Calculated properties

* Sc3GaO [Pmmm]: r2SCAN meta-GGA (remark: doubtful) room-temperature resistivity 31.7 micro-ohm cm